Computed values

DFT-HSE06 run on BiSbTe3 (P2/m, no. 10), substitutional boron on the bismuth site, ordered alloy, chemical potentials referenced to the elemental phases (remark: an unsure finite-size correction; not checked against measurements) finished: formation energy with Fermi level in mid gap = 2.14 eV, most stable charge with Fermi level in mid gap = 0.00 e, formation energy with Fermi level at valence band top (charge 0) = 2.14 eV
DFT-HSE06 run on ordered Hf0.5Zr0.5O2 (P-1, no. 2), substitutional lithium on the zirconium site, ordered alloy, chemical potentials referenced to the elemental phases (remark: a hybrid suits this metal reservoir poorly; not checked against measurements) finished: formation energy with Fermi level in mid gap = 7.40 eV, most stable charge with Fermi level in mid gap = -3 e, formation energy with Fermi level at valence band top (charge +1) = 9.07 eV, formation energy with Fermi level at valence band top (charge 0) = 10.58 eV, formation energy with Fermi level at valence band top (charge -1) = 12.17 eV, formation energy with Fermi level at valence band top (charge -3) = 15.57 eV
DFT-HSE06 run on cubic scandium(III) oxide, substitutional gadolinium on the scandium site, 24d Wyckoff site, 6-fold oxygen coordination, average distance 2.12 Å, chemical potentials equal to those of the pure elements (remark: a hybrid suits this metal reservoir poorly; the guest's 4f shell is frozen; not checked against measurements) finished: formation energy with Fermi level in mid gap = 0.97 eV, most stable charge with Fermi level in mid gap = 0.00 e, formation energy with Fermi level at valence band top (charge 0) = 0.97 eV
r2SCAN with HSE06 band edges run on luzonite Ga0.75Al0.25As, substitutional iron on the aluminum site, ordered alloy, chemical potentials referenced to the elemental phases (remark: not checked against measurements) finished: formation energy with Fermi level in mid gap = 1.92 eV, most stable charge with Fermi level in mid gap = -1 e
rev-vdW-DF2 with HSE06 band edges run on ordered Ga0.5Al0.5Sb (P-4m2, no. 115), substitutional scandium on the gallium site, ordered alloy, chemical potentials referenced to the elemental phases (remark: not checked against measurements) finished: formation energy with Fermi level in mid gap = -0.10 eV, most stable charge with Fermi level in mid gap = 0.00 e
rev-vdW-DF2 with HSE06 band edges run on ordered Ga0.75Al0.25P (P-43m, no. 215), substitutional sodium on the gallium site, ordered alloy, chemical potentials referenced to the elemental phases (remark: not checked against measurements) finished: formation energy with Fermi level in mid gap = 2.38 eV, most stable charge with Fermi level in mid gap = -2 e
r2SCAN with HSE06 band edges run on ordered Mg0.25Zn0.75Se (P-43m, no. 215), substitutional erbium on the magnesium site, ordered alloy, chemical potentials referenced to the elemental phases (remark: the guest's 4f shell is frozen; not checked against measurements) finished: formation energy with Fermi level in mid gap = -0.82 eV, most stable charge with Fermi level in mid gap = 1 e
DFT-HSE06 run on ferroelectric LiTaO3 (R3c), Er on Li's site, with the pure elements as reservoirs (remark: the guest's 4f shell is frozen; not checked against measurements) finished: formation energy with Fermi level in mid gap = -4.12 eV, most stable charge with Fermi level in mid gap = 2 e, formation energy with Fermi level at valence band top (charge +2) = -9.55 eV